Computed values

With r2SCAN on HSE06 geometries, we obtain for the (B_C + B_C) complex in 4H-SiC (4H polytype, charge -1, spin 1/2, on the quasi-cubic site of C and the quasi-cubic site of C, about Cs symmetry, nucleus: Si with 3 C at 1.89 to 1.91 Å and 1 B at 1.92 Å, 1.92 Å from the atom with the most spin, mean of 2 alike) (remark: the isotropic part lacks core polarization) a ²⁹Si isotropic hyperfine coupling constant of 16.0 MHz and an anisotropic HF interaction constant b for ²⁹Si (defined by A∥ = a + 2b) of 0.51 MHz.
With hybrid DFT (HSE06), we obtain for the (Oᵢ + Hᵢ) complex in beta-Si₃N₄ (charge 0, spin 1/2, about C1 symmetry, nucleus: Si with 4 N at 1.71 to 1.75 Å, 2.94 Å from the atom with the most spin) (remark: this charge is never the stable one; the isotropic part lacks core polarization) a ²⁹Si isotropic hyperfine coupling constant of 9.25 MHz and an anisotropic HF interaction constant b for ²⁹Si (defined by A∥ = a + 2b) of -0.79 MHz.